Calculated properties

| Crystal | Space group | Case | Functional | Remark | Result |
|---|---|---|---|---|---|
| Rb2B2SeS5 | P21 | - | LDA | - | hole mass (harmonic mean over directions) 1.100 m_e; energy of mixing from RbBSe3 and RbBS3 in the P21/c structure -6.063 meV/atom |
| InS | C2/m | sheet, 1 layer | PBE+D3(BJ) | - | hole mass (harmonic mean over directions) 0.585 m_e |
| Ta2VNbO10 | Amm2 | - | SCAN | doubtful | hole mass (harmonic mean over directions) 2.905 m_e |
| Al3GaSbAs3 | R3m | - | PBE | - | hole mass (harmonic mean over directions) 0.149 m_e; energy of mixing from Al4SbAs3 and Ga4SbAs3 in the P-43m structure 1.971 meV/atom |
| MgHfO3 | I4/mcm | - | PBEsol | doubtful | hole mass (harmonic mean over directions) 0.748 m_e |
| ordered Mg0.8Zn0.2O | Immm | - | LDA | doubtful | hole mass (harmonic mean over directions) 2.093 m_e |
| YScSi3N4O3 | Cmm2 | - | PBEsol | - | hole mass (harmonic mean over directions) 1.464 m_e |
| ordered Cs0.25Rb1.75O | P-43m | - | PBEsol | - | hole mass (harmonic mean over directions) 2.868 m_e; energy of mixing from Rb2O and Cs2O in the Fm-3m structure 3.980 meV/atom |
| Y2Ga2AlInN6 | P1 | - | PBE | - | hole mass (harmonic mean over directions) 1.543 m_e; shear modulus (Hill average) 55.16 GPa; Young's modulus (Hill average) 146.5 GPa; highest zone-centre vibration of the computed cell 665.5 cm⁻¹; energy of mixing from YGaAlN3 and YGaInN3 in the Cc structure 15.55 meV/atom |
| ordered Sc0.6Ga0.4N | C2/m | - | PBEsol | - | hole mass (harmonic mean over directions) 0.461 m_e; shear modulus (Hill average) 127.8 GPa; Young's modulus (Hill average) 318.9 GPa; Poisson's ratio (Hill average) 0.248; longitudinal speed of sound in a polycrystal 8.404 km/s |
| CaInAlO4 | R3m | - | PBEsol | doubtful | hole mass (harmonic mean over directions) 8.820 m_e |
| AlInN2 | R3m | - | PBEsol | - | hole mass (harmonic mean over directions) 0.334 m_e; highest zone-centre vibration of the computed cell 714.4 cm⁻¹ |
| MoSTe | - | ultrathin sheet | PBE | doubtful | hole mass (harmonic mean over directions) 5.334 m_e |
| BiSbSeTe2 | P2/m | - | r2SCAN+D3(BJ) | - | hole mass (harmonic mean over directions) 0.165 m_e |
| InGa2Al2SbAs4 | Cm | - | PBE | doubtful: the gap is so narrow that the bands may be inverted | hole mass (harmonic mean over directions) 0.068 m_e |
| Zr2SnPtS8 | C2/m | ultrathin sheet, 2 layers | PBE+D3(BJ) | - | hole mass (harmonic mean over directions) 0.501 m_e |